DFT results

| crystal | case | theory | remark | result |
|---|---|---|---|---|
| the aqueous cleavage of the Si-N bond of SiF3-NHSi(CH3)3 (a cluster model of SiCN) by acid hydrolysis with H3O⁺ | 3 further explicit waters, etchant at 1 mol/L, associative path | ωB97M-V/SMD//B3LYP-D4 | this method missed its lab check; the change with temperature is unreliable; probably too high, as the hydronium must stay beside the bond; ωB97M-V's Si-N barriers are far below those from measured etch rates | largest free energy barrier at 80 °C measured from the reactants or any preceding on- or off-pathway minimum 64.1 kJ mol⁻¹; log10 k (Eyring, per bond, k in s⁻¹, 80 °C, 1 M etchant) 3.4; largest free energy barrier at 160 °C measured from the reactants or any preceding on- or off-pathway minimum 80.8 kJ mol⁻¹; log10 k (Eyring, per bond, k in s⁻¹, 160 °C, 1 M etchant) 3.2 |
| Si–N bond cleavage in the silicon oxynitride cluster model Si(OSiH3)3-NHSiH3 by H2F3⁻ in aqueous solution | 1 M etchant, 3 more waters treated explicitly, associative channel | ωB97M-V/SMD//B3LYP-D4 | this method missed its lab check; the change with temperature is unreliable; ωB97M-V's Si-N barriers are far below those from measured etch rates | overall free-energy barrier ΔG‡ (80 °C, largest climb from the reactants or any earlier minimum) 63.4 kJ mol⁻¹; log10 k (Eyring, per bond, k in s⁻¹, 80 °C, 1 M etchant) 3.5 |
| H2O2-mediated Al–O bond scission in the Al2O3 model cluster Al(OH)2(H2O)-OAl(OH)2(H2O) in water without cleavage of the etchant's O–O bond | 3 extra explicit H2O, [etchant] = 1 M, incoming ligand coordinates to the metal first | ωB97M-V/SMD//B3LYP-D4 | this method missed its lab check; the change with temperature is unreliable; the metal has fewer neighbors than in many solids, so may react far more easily than its film; the metal may hold too few waters; ωB97M-V's barriers on metals are below measured ones; forms with a further bridge, which can be much lower, were left out | overall free-energy barrier ΔG‡ (80 °C, largest climb from the reactants or any earlier minimum) 52.6 kJ mol⁻¹; log10 k (Eyring, per bond, k in s⁻¹, 80 °C, 1 M etchant) 5.1 |
| reaction of H3O⁺(aq) with the SiO2 model cluster Si(OH)F2-OSiH3 that hydrolyzes the Si–O bond | 1 M etchant, 2 more waters treated explicitly, associative channel | ωB97M-V/SMD//B3LYP-D4 | this method missed its lab check; the change with temperature is unreliable; probably too high, as the hydronium must stay beside the bond | overall free-energy barrier ΔG‡ (80 °C, largest climb from the reactants or any earlier minimum) 87.2 kJ mol⁻¹; log10 k (Eyring, per bond, k in s⁻¹, 80 °C, 1 M etchant) 0.0; overall free-energy barrier ΔG‡ (160 °C, largest climb from the reactants or any earlier minimum) 102.5 kJ mol⁻¹; log10 k (Eyring, per bond, k in s⁻¹, 160 °C, 1 M etchant) 0.6 |
| wet-etch step in which aqueous OH⁻ breaks the Si-Ge bond of the SiGe cluster model SiH2(GeH3)-GeH3 | 1 M etchant, 2 more waters treated explicitly, associative channel | ωB97M-V/SMD//B3LYP-D4 | this method missed its lab check; the change with temperature is unreliable; ωB97M-V's barriers for Ge and SiGe are far above those from measured etch rates | overall free-energy barrier ΔG‡ (80 °C, largest climb from the reactants or any earlier minimum) 50.5 kJ mol⁻¹; log10 k (Eyring, per bond, k in s⁻¹, 80 °C, 1 M etchant) 5.4 |
| the aqueous cleavage of the Si-N bond of SiCl(OH)2-NHSiH3 (a cluster model of nitride with leftover Cl) by water (helped by NH3) | 3 further explicit waters, etchant at 1 mol/L, associative path | ωB97M-V/SMD//B3LYP-D4 | this method missed its lab check; the change with temperature is unreliable; ωB97M-V's Si-N barriers are far below those from measured etch rates | overall free-energy barrier ΔG‡ (80 °C, largest climb from the reactants or any earlier minimum) 78.0 kJ mol⁻¹; log10 k (Eyring, per bond, k in s⁻¹, 80 °C, 1 M etchant) 1.3 |
| Si-H scission in SiH2(CH3)-H, a cluster model of hydrogen-rich SiC or SiCO, by OH⁻ in water | 1 M etchant, 3 more waters treated explicitly, associative channel | ωB97M-V/SMD//B3LYP-D4 | this method missed its lab check; the change with temperature is unreliable | overall free-energy barrier ΔG‡ (80 °C, largest climb from the reactants or any earlier minimum) 72.3 kJ mol⁻¹; log10 k (Eyring, per bond, k in s⁻¹, 80 °C, 1 M etchant) 2.2 |
| cleavage of the Si–O bond by HF in water for the SiF3-OSi(OH)3 cluster model of SiO2 | 1 M etchant, 2 more waters treated explicitly, associative channel | ωB97M-V/SMD//B3LYP-D4 | this method missed its lab check; the change with temperature is unreliable | overall free-energy barrier ΔG‡ (80 °C, largest climb from the reactants or any earlier minimum) 49.0 kJ mol⁻¹; log10 k (Eyring, per bond, k in s⁻¹, 80 °C, 1 M etchant) 5.6 |
| Si-Si scission by F⁻(aq) (Si model cluster: Si(SiH3)F2-SiH3) | 1 M etchant, 6 more waters treated explicitly, associative channel | ωB97M-V/SMD//B3LYP-D4 | this method missed its lab check; the change with temperature is unreliable | largest free energy barrier at 80 °C measured from the reactants or any preceding on- or off-pathway minimum 62.4 kJ mol⁻¹; log10 k (Eyring, per bond, k in s⁻¹, 80 °C, 1 M etchant) 3.6 |
| aqueous Mo-O scission with F⁻ as the etching species (MoO2(OH)-OMoO2OH cluster for MoO3) | 3 extra explicit H2O, [etchant] = 1 M, incoming ligand coordinates to the metal first | ωB97M-V/SMD//B3LYP-D4 | this method missed its lab check; the change with temperature is unreliable; the metal has fewer neighbors than in many solids, so may react far more easily than its film; the metal may hold too few waters; ωB97M-V's barriers on metals are below measured ones; forms with a further bridge, which can be much lower, were left out | overall free-energy barrier ΔG‡ (80 °C, largest climb from the reactants or any earlier minimum) 36.1 kJ mol⁻¹; log10 k (Eyring, per bond, k in s⁻¹, 80 °C, 1 M etchant) 7.5 |
| cleavage of the Mo–O bond by H3PO4 in water for the MoO2(OH)-OMoO2OH cluster model of MoO3 | 2 extra explicit H2O, [etchant] = 1 M, incoming ligand coordinates to the metal first | ωB97M-V/SMD//B3LYP-D4 | this method missed its lab check; the change with temperature is unreliable; a lower path may exist; the metal has fewer neighbors than in many solids, so may react far more easily than its film; the metal may hold too few waters; ωB97M-V's barriers on metals are below measured ones; forms with a further bridge, which can be much lower, were left out | overall free-energy barrier ΔG‡ (80 °C, largest climb from the reactants or any earlier minimum) 35.1 kJ mol⁻¹; log10 k (Eyring, per bond, k in s⁻¹, 80 °C, 1 M etchant) 7.7; overall free-energy barrier ΔG‡ (160 °C, largest climb from the reactants or any earlier minimum) 52.3 kJ mol⁻¹; log10 k (Eyring, per bond, k in s⁻¹, 160 °C, 1 M etchant) 6.7 |
| neutral W–O bond hydrolysis in WO2(OH)–OWO2OH (WO3 cluster model) in water | +6 explicit H2O, pure H2O, hydrolysis | ωB97M-V/SMD//B3LYP-D4 | this method missed its lab check; the change with temperature is unreliable; the metal has fewer neighbors than in many solids, so may react far more easily than its film; the metal may hold too few waters; ωB97M-V's barriers on metals are below measured ones; forms with a further bridge, which can be much lower, were left out | overall free-energy barrier ΔG‡ (80 °C, largest climb from the reactants or any earlier minimum) 53.2 kJ mol⁻¹; log10(k_Eyring/s⁻¹) per bond at 80 °C in pure water 5.0; overall free-energy barrier ΔG‡ (160 °C, largest climb from the reactants or any earlier minimum) 55.1 kJ mol⁻¹; log10(k_Eyring/s⁻¹) per bond at 160 °C in pure water 6.3 |
| neutral Si–O bond hydrolysis in Si(OH)3–OSi(OSiH3)3 (SiO2 cluster model) in water | extra explicit H2O: 3, medium: pure water, mechanism: associative | ωB97M-V/SMD//B3LYP-D4 | this method missed its lab check; the change with temperature is unreliable | overall free-energy barrier ΔG‡ (80 °C, largest climb from the reactants or any earlier minimum) 88.8 kJ mol⁻¹; log10(k_Eyring/s⁻¹) per bond at 80 °C in pure water -0.3; overall free-energy barrier ΔG‡ (160 °C, largest climb from the reactants or any earlier minimum) 105.9 kJ mol⁻¹; log10(k_Eyring/s⁻¹) per bond at 160 °C in pure water 0.2 |
| Si-N bond breaking by 2 HF (aqueous, Si3N4 cluster model Si(NH2)(OH)2-N(SiH3)2) | microsolvated by 3 additional H2O, c(preassociated etchant) = 1 mol/L, associative path | ωB97M-V/SMD//B3LYP-D4 | this method missed its lab check; the change with temperature is unreliable; probably overstates the barrier, as another protonated group would leave first; ωB97M-V's Si-N barriers are far below those from measured etch rates | overall free-energy barrier ΔG‡ (80 °C, largest climb from the reactants or any earlier minimum) 41.4 kJ mol⁻¹; log10(k_Eyring/s⁻¹) per bond at 80 °C with 1 mol/L pre-associated etchant 6.7 |
| Si-H bond oxidation by ClO⁻ in water (Si cluster model Si(SiH3)F2-H) | 3 extra explicit H2O, [etchant] = 1 M, multistep oxidation pathway | ωB97M-V/SMD//B3LYP-D4 | this method missed its lab check; the change with temperature is unreliable; only the oxidant's O transfer was searched, and its Cl transfer may be much faster | overall free-energy barrier ΔG‡ (80 °C, largest climb from the reactants or any earlier minimum) 57.0 kJ mol⁻¹; log10 k (Eyring, per bond, k in s⁻¹, 80 °C, 1 M etchant) 4.4 |
| the aqueous cleavage of the Si-H bond of SiH(CH3)2-H (a cluster model of hydrogen-rich SiC or SiCO) by water | 3 further explicit waters, in pure water, direct path with no adduct | ωB97M-V/SMD//B3LYP-D4 | this method missed its lab check; the change with temperature is unreliable | overall free-energy barrier ΔG‡ (80 °C, largest climb from the reactants or any earlier minimum) 158.6 kJ mol⁻¹; log10(k_Eyring/s⁻¹) per bond at 80 °C in pure water -10.6; overall free-energy barrier ΔG‡ (160 °C, largest climb from the reactants or any earlier minimum) 172.1 kJ mol⁻¹; log10(k_Eyring/s⁻¹) per bond at 160 °C in pure water -7.8 |
| Si–H bond cleavage in Si(OH)3-H via acid hydrolysis with H3O⁺ in water | 1 M etchant, 3 more waters treated explicitly, associative channel | ωB97M-V/SMD//B3LYP-D4 | this method missed its lab check; the change with temperature is unreliable; probably too high, as the hydronium must stay beside the bond | overall free-energy barrier ΔG‡ (80 °C, largest climb from the reactants or any earlier minimum) 131.5 kJ mol⁻¹; log10 k (Eyring, per bond, k in s⁻¹, 80 °C, 1 M etchant) -6.6; overall free-energy barrier ΔG‡ (160 °C, largest climb from the reactants or any earlier minimum) 146.8 kJ mol⁻¹; log10 k (Eyring, per bond, k in s⁻¹, 160 °C, 1 M etchant) -4.7 |
| the aqueous cleavage of the Si-N bond of Si(NH2)F2-NHSiH3 (a cluster model of silicon nitride) by two HF | 3 further explicit waters, etchant at 1 mol/L, its parts already together, associative path | ωB97M-V/SMD//B3LYP-D4 | this method missed its lab check; the change with temperature is unreliable; probably overstates the barrier, as another protonated group would leave first; rough, as its top isn't a saddle; ωB97M-V's Si-N barriers are far below those from measured etch rates | overall free-energy barrier ΔG‡ (80 °C, largest climb from the reactants or any earlier minimum) 50.2 kJ mol⁻¹; log10(k_Eyring/s⁻¹) per bond at 80 °C with 1 mol/L pre-associated etchant 5.4 |
| HF-induced Ge-Ge bond breaking in Ge(GeH3)(OH)2-GeH3 (a germanium cluster model) in water | 2 additional explicit water molecules, 1 M etchant, direct pathway without adduct formation | ωB97M-V/SMD//B3LYP-D4 | this method missed its lab check; the change with temperature is unreliable; ωB97M-V's barriers for Ge and SiGe are far above those from measured etch rates | overall free-energy barrier ΔG‡ (80 °C, largest climb from the reactants or any earlier minimum) 147.6 kJ mol⁻¹; log10 k (Eyring, per bond, k in s⁻¹, 80 °C, 1 M etchant) -9.0 |
| the aqueous cleavage of the Si-O bond of Si(OH)3-OH by H3PO4 | no further explicit waters, etchant at 1 mol/L, associative path | ωB97M-V/SMD//B3LYP-D4 | this method missed its lab check; the change with temperature is unreliable | overall free-energy barrier ΔG‡ (80 °C, largest climb from the reactants or any earlier minimum) 70.0 kJ mol⁻¹; log10 k (Eyring, per bond, k in s⁻¹, 80 °C, 1 M etchant) 2.5; overall free-energy barrier ΔG‡ (160 °C, largest climb from the reactants or any earlier minimum) 84.3 kJ mol⁻¹; log10 k (Eyring, per bond, k in s⁻¹, 160 °C, 1 M etchant) 2.8 |
| HF-assisted peracetic acid oxidation of the Si–H bond in Si(SiH3)F2-H in water (Si cluster model) | 3 more explicit waters, c(etchant) = 1 mol/L, etchant preassembled, oxidation in multiple steps | ωB97M-V/SMD//B3LYP-D4 | this method missed its lab check; the change with temperature is unreliable | overall free-energy barrier ΔG‡ (80 °C, largest climb from the reactants or any earlier minimum) 87.7 kJ mol⁻¹; log10(k_Eyring/s⁻¹) per bond at 80 °C with 1 mol/L pre-associated etchant -0.1 |
| wet-chemical Ge-Si bond oxidation in SiGe (Ge(OH)3-SiH3 cluster) by aqueous H2O2 containing HF | 3 more explicit waters, c(etchant) = 1 mol/L, etchant preassembled, oxidation in multiple steps | ωB97M-V/SMD//B3LYP-D4 | this method missed its lab check; the change with temperature is unreliable; ωB97M-V's barriers for Ge and SiGe are far above those from measured etch rates | overall free-energy barrier ΔG‡ (80 °C, largest climb from the reactants or any earlier minimum) 83.9 kJ mol⁻¹; log10(k_Eyring/s⁻¹) per bond at 80 °C with 1 mol/L pre-associated etchant 0.5 |
| the aqueous cleavage of the Si-H bond of Si(SiH3)F2-H (a cluster model of silicon) by water (helped by H3PO4) | 3 further explicit waters, etchant at 1 mol/L, associative path | ωB97M-V/SMD//B3LYP-D4 | this method missed its lab check; the change with temperature is unreliable | overall free-energy barrier ΔG‡ (80 °C, largest climb from the reactants or any earlier minimum) 82.1 kJ mol⁻¹; log10 k (Eyring, per bond, k in s⁻¹, 80 °C, 1 M etchant) 0.7; overall free-energy barrier ΔG‡ (160 °C, largest climb from the reactants or any earlier minimum) 96.9 kJ mol⁻¹; log10 k (Eyring, per bond, k in s⁻¹, 160 °C, 1 M etchant) 1.3 |
| Zr–N bond cleavage in ZrF3-NHZr(OH)3 (a cluster model of an oxidized zirconium nitride surface) by HF2⁻ in aqueous solution | 3 extra explicit H2O, [etchant] = 1 M, incoming ligand coordinates to the metal first | ωB97M-V/SMD//B3LYP-D4 | this method missed its lab check; the change with temperature is unreliable; the metal has fewer neighbors than in many solids, so may react far more easily than its film; the metal may hold too few waters; ωB97M-V's barriers on metals are below measured ones; forms with a further bridge, which can be much lower, were left out | overall free-energy barrier ΔG‡ (80 °C, largest climb from the reactants or any earlier minimum) 60.5 kJ mol⁻¹; log10 k (Eyring, per bond, k in s⁻¹, 80 °C, 1 M etchant) 3.9 |
| aqueous cleavage of the Hf-O bond of Hf(OSiH3)2(OH)-OSiH3 (a cluster model of a silicate of Hf) by water | +3 explicit H2O, pure H2O, hydrolysis | ωB97M-V/SMD//B3LYP-D4 | this method missed its lab check; the change with temperature is unreliable; the metal has fewer neighbors than in many solids, so may react far more easily than its film; the metal may hold too few waters; ωB97M-V's barriers on metals are below measured ones; forms with a further bridge, which can be much lower, were left out | overall free-energy barrier ΔG‡ (80 °C, largest climb from the reactants or any earlier minimum) 61.5 kJ mol⁻¹; log10(k_Eyring/s⁻¹) per bond at 80 °C in pure water 3.8; overall free-energy barrier ΔG‡ (160 °C, largest climb from the reactants or any earlier minimum) 63.6 kJ mol⁻¹; log10(k_Eyring/s⁻¹) per bond at 160 °C in pure water 5.3 |
| the aqueous cleavage of the Si-Si bond of Si(OSiH3)(SiH3)(OH)-SiH3 (a cluster model of silicon with oxygen) by F⁻ | 3 further explicit waters, etchant at 1 mol/L, associative path | ωB97M-V/SMD//B3LYP-D4 | this method missed its lab check; the change with temperature is unreliable | overall free-energy barrier ΔG‡ (80 °C, largest climb from the reactants or any earlier minimum) 50.7 kJ mol⁻¹; log10 k (Eyring, per bond, k in s⁻¹, 80 °C, 1 M etchant) 5.4 |
| cleavage of the Sc–N bond by HF in water for the ScCl2(H2O)-NHSc(OH)2(H2O) cluster model of ScN | 3 extra explicit H2O, [etchant] = 1 M, incoming ligand coordinates to the metal first | ωB97M-V/SMD//B3LYP-D4 | this method missed its lab check; the change with temperature is unreliable; the metal has fewer neighbors than in many solids, so may react far more easily than its film; the metal may hold too few waters; ωB97M-V's barriers on metals are below measured ones; forms with a further bridge, which can be much lower, were left out | overall free-energy barrier ΔG‡ (80 °C, largest climb from the reactants or any earlier minimum) 74.2 kJ mol⁻¹; log10 k (Eyring, per bond, k in s⁻¹, 80 °C, 1 M etchant) 1.9 |
| the aqueous cleavage of the Si-O bond of SiF3-OSiH3 (a cluster model of SiO2) by HF | 6 further explicit waters, etchant at 1 mol/L, associative path | ωB97M-V/SMD//B3LYP-D4 | this method missed its lab check; the change with temperature is unreliable; rough, as its top isn't a saddle | overall free-energy barrier ΔG‡ (80 °C, largest climb from the reactants or any earlier minimum) 42.1 kJ mol⁻¹; log10 k (Eyring, per bond, k in s⁻¹, 80 °C, 1 M etchant) 6.6 |
| cleavage of the Al–N bond by HBr in water for the Al(OH)2(H2O)-NH2 cluster model of AlN | 3 additional explicit water molecules, 1 M preassociated etchant, incoming ligand binds to the metal first | ωB97M-V/SMD//B3LYP-D4 | this method missed its lab check; the change with temperature is unreliable; the metal has fewer neighbors than in many solids, so may react far more easily than its film; the metal may hold too few waters; ωB97M-V's barriers on metals are below measured ones | overall free-energy barrier ΔG‡ (80 °C, largest climb from the reactants or any earlier minimum) 54.5 kJ mol⁻¹; log10(k_Eyring/s⁻¹) per bond at 80 °C with 1 mol/L pre-associated etchant 4.8 |
| aqueous cleavage of the Ge-Ge bond of Ge(OGeH3)2(GeH3)-GeH3 (a cluster model of germanium under its native oxide) by OH⁻ | 1 M etchant, 3 more waters treated explicitly, associative channel | ωB97M-V/SMD//B3LYP-D4 | this method missed its lab check; the change with temperature is unreliable; ωB97M-V's barriers for Ge and SiGe are far above those from measured etch rates | overall free-energy barrier ΔG‡ (80 °C, largest climb from the reactants or any earlier minimum) 83.3 kJ mol⁻¹; log10 k (Eyring, per bond, k in s⁻¹, 80 °C, 1 M etchant) 0.5 |
| reaction of H3O⁺(aq) with the Sc2O3 model cluster Sc(OH)F(H2O)-OSc(OH)2(H2O) that hydrolyzes the Sc–O bond | 3 additional explicit water molecules, 1 M etchant, hydrolysis | ωB97M-V/SMD//B3LYP-D4 | this method missed its lab check; the change with temperature is unreliable; the metal has fewer neighbors than in many solids, so may react far more easily than its film; the metal may hold too few waters; ωB97M-V's barriers on metals are below measured ones; forms with a further bridge, which can be much lower, were left out | overall free-energy barrier ΔG‡ (80 °C, largest climb from the reactants or any earlier minimum) 48.6 kJ mol⁻¹; log10 k (Eyring, per bond, k in s⁻¹, 80 °C, 1 M etchant) 5.7; overall free-energy barrier ΔG‡ (160 °C, largest climb from the reactants or any earlier minimum) 50.2 kJ mol⁻¹; log10 k (Eyring, per bond, k in s⁻¹, 160 °C, 1 M etchant) 6.9 |
| aqueous cleavage of the In-O bond of In(OH)2(H2O)-OGa(OH)2(H2O) (a cluster model of an oxide of In, Ga, Zn or Sn, such as IGZO or ITO) by oxalic acid | 3 extra explicit H2O, [etchant] = 1 M, incoming ligand coordinates to the metal first | ωB97M-V/SMD//B3LYP-D4 | this method missed its lab check; the change with temperature is unreliable; the metal has fewer neighbors than in many solids, so may react far more easily than its film; the metal may hold too few waters; ωB97M-V's barriers on metals are below measured ones; forms with a further bridge, which can be much lower, were left out | overall free-energy barrier ΔG‡ (80 °C, largest climb from the reactants or any earlier minimum) 60.3 kJ mol⁻¹; log10 k (Eyring, per bond, k in s⁻¹, 80 °C, 1 M etchant) 4.0 |